First-principles data

When Mn2GeS4 (Pnma) is measured, the density is 3.59 g/cm³ (olivine, X-ray density).
Q: What does r²SCAN+rVV10 give for Mn2GeS4 (space group Pnma)?
A: The density is 3.70 g/cm³, the energy above competing phases is -19 meV/atom and the cohesive energy is 4.15 eV/atom.

Q: What does r²SCAN+U give for Ruddlesden–Popper Ca3Mn2O7 (space group Cmc21, No. 36)?
A: The density is 4.28 g/cm³ and the energy above competing phases is 5 meV/atom.

Experimentally, Bi2Se3 (R-3m) has a cohesive energy of 2.62 eV per atom (heats of formation). Experimentally, Bi2Se3 (hexagonal, R-3m) has a density of 7.5 g/cm³ (298 K).
Q: What does r²SCAN+rVV10 give for Bi2Se3 (bismuth selenide) (space group Immm, No. 71)?
A: The density is 7.14 g/cm³, the energy above competing phases is 77 meV/atom and the cohesive energy is 3.00 eV/atom.

Experimentally, Nb5Ge3 (I4/mcm) has a density of 8.55 g/cm³ (W5Si3 type, X-ray density).
Q: What does r²SCAN give for tetragonal Nb5Ge3?
A: The density is 8.50 g/cm³, the cohesive energy is 6.02 eV/atom and the states at Fermi level is 0.45 per eV per atom.